Computed values

| Compound | Symmetry | Functional | Bulk resistivity at room temperature [μΩ·cm] |
|---|---|---|---|
| ScMgAu2 | Fm-3m | r2SCAN | 12.7 |